r2SCAN meta-GGA predicts that Sc4MgAg3 in Pmmm has an interband ε2 (3 eV) of 8.1 and an interband ε2 (5 eV) of 6.1.
r2SCAN meta-GGA predicts that CuAu in Imma, orthorhombic has an interband ε2 (0.5 eV) of 107, an interband ε2 (0.75 eV) of 33, an interband ε2 (1 eV) of 11, an interband ε2 (1.25 eV) of 4.2, an interband ε2 (1.5 eV) of 2.5 and an interband ε2 (2 eV) of 7.4.